Computed values

At the r2SCAN level, tetragonal BiAu5Mn in P4/mmm, tetragonal shows a sizes of spin moments (with spin-orbit coupling, Mn) of 4.36 μB.
At the r2SCAN level, tetragonal Ir2RhCo in I4/mmm, tetragonal shows a sizes of spin moments (with spin-orbit coupling, Co) of 2.10 μB, a sizes of spin moments (with spin-orbit coupling, Ir) of 0.30 μB and a net spin moment (with spin-orbit coupling) of 2.64 μB per formula unit.
According to r²SCAN+rVV10, monoclinic PaSrK2S4 in P2/m, monoclinic has a sizes of spin moments (with spin-orbit coupling, Pa) of 0.85 μB and a net spin moment (with spin-orbit coupling) of 0.93 μB per formula unit.
At the r2SCAN level, monoclinic PtCdSr2O6 in P2_1/c, monoclinic shows a sizes of spin moments (with spin-orbit coupling, Pt) of 0.47 μB, a sizes of spin moments (with spin-orbit coupling, O) of 0.14 μB and a net spin moment (with spin-orbit coupling) of 1.55 μB per formula unit.
At the r²SCAN+rVV10 level, tetragonal InFeCu2Te4 in I-4, tetragonal shows a sizes of spin moments (with spin-orbit coupling, Fe) of 3.47 μB.
According to r²SCAN+U, rhombohedral Mo3NaFr2F12 in R-3m, rhombohedral has a sizes of spin moments (with spin-orbit coupling, Mo) of 1.69 μB and a net spin moment (with spin-orbit coupling) of 8.99 μB per formula unit.
At the r2SCAN level, MnNiSb6 in C2/m shows a sizes of spin moments (with spin-orbit coupling, Mn) of 3.49 μB.
At the r²SCAN+rVV10 level, triclinic CoOs(NH3)6(SCN)6 in P-1, triclinic shows a sizes of spin moments (with spin-orbit coupling, Os) of 0.51 μB.
At the r2SCAN level, tetragonal Am3Si6N11 in P4bm, tetragonal shows a sizes of spin moments (with spin-orbit coupling, Am) of 5.38 μB and a net spin moment (with spin-orbit coupling) of 17.53 μB per formula unit.
According to r²SCAN+U, tetragonal TaInMnO6 in P4_2nm, tetragonal has a sizes of spin moments (with spin-orbit coupling, Mn) of 2.63 μB.
According to r²SCAN+rVV10, trigonal PaLiNaCl6 in P-31c, trigonal has a sizes of spin moments (with spin-orbit coupling, Pa) of 0.86 μB and a net spin moment (with spin-orbit coupling) of 0.93 μB per formula unit.
At the r2SCAN level, monoclinic NbPu3U2N6 in C2/m, monoclinic shows a sizes of spin moments (with spin-orbit coupling, U) of 0.63 μB, a sizes of spin moments (with spin-orbit coupling, Pu) of 4.19 μB, a sizes of spin moments (with spin-orbit coupling, Nb) of 0.34 μB and a net spin moment (with spin-orbit coupling) of 12.80 μB per formula unit.
According to r²SCAN+U+rVV10, cubic MnFr2Br6 in Fm-3m, cubic has a sizes of spin moments (with spin-orbit coupling, Mn) of 3.58 μB.
At the r2SCAN level, VPd4Au in Pmmm shows a sizes of spin moments (with spin-orbit coupling, V) of 1.53 μB.
According to r2SCAN, monoclinic UPa2Li3Se6 in C2/m, monoclinic has a sizes of spin moments (with spin-orbit coupling, Pa) of 1.25 μB and a sizes of spin moments (with spin-orbit coupling, U) of 2.44 μB.
According to r2SCAN, tetragonal PtRhLaP2 in P4/nmm, tetragonal has a sizes of spin moments (with spin-orbit coupling, Rh) of 0.39 μB.
At the r2SCAN level, tetragonal Al2Ir2FeMnV2 in P-4m2, tetragonal shows a sizes of spin moments (with spin-orbit coupling, Fe) of 2.11 μB.
At the r2SCAN level, tetragonal CrGaBiO6 in P4_2nm, tetragonal shows a sizes of spin moments (with spin-orbit coupling, Cr) of 1.66 μB.
At the r2SCAN level, Ce2US6 in Immm shows a sizes of spin moments (with spin-orbit coupling, U) of 1.60 μB.
At the r2SCAN level, monoclinic Sn5Co2Ce4 in C2/m, monoclinic shows a sizes of spin moments (with spin-orbit coupling, Ce) of 0.98 μB and a sizes of spin moments (with spin-orbit coupling, Co) of 1.43 μB.
According to r2SCAN, tetragonal SnTaLa in P4/nmm, tetragonal has a sizes of spin moments (with spin-orbit coupling, La) of 0.24 μB and a net spin moment (with spin-orbit coupling) of 0.62 μB per formula unit.
According to r2SCAN, monoclinic VTlAsO6 in C2, monoclinic has a sizes of spin moments (with spin-orbit coupling, V) of 0.74 μB.
At the r2SCAN level, rhombohedral PtCu2Ba2O6 in R-3m, rhombohedral shows a sizes of spin moments (with spin-orbit coupling, Cu) of 0.48 μB.
At the r2SCAN level, trigonal Ta4Eu5O15 in P-3m1, trigonal shows a sizes of spin moments (with spin-orbit coupling, Eu) of 6.67 μB and a net spin moment (with spin-orbit coupling) of 6.95 μB per formula unit.